BiGaO4 (P3_121) was studied in DFT-PBE, where its effective mass of electrons equals 0.40 mₑ.